Calculated properties

| Formula | Case | Theory | CQ(¹¹⁵In) [MHz] | Asymmetry parameter of the electric-field-gradient (EFG) tensor | net unpaired spin inside the atomic Voronoi polyhedron [electrons] | s-projected spin magnetization within the atom's PAW sphere [electrons] | Atomic p spin population ρp (PAW sphere) [electrons] | Integrated d spin density inside the atomic PAW sphere [electrons] |
|---|---|---|---|---|---|---|---|---|
| bixbyite In₂O₃ | nitrogen substitutional on oxygen, charge 0, spin 1/2, about C1 symmetry, nucleus: In with 1 N at 2.13 Å and 5 O at 2.17 to 2.25 Å, 2.13 Å from the atom with the most spin | HSE06 | -200 | 0.52 | -0.007 | -0.007 | -0.006 | 0.002 |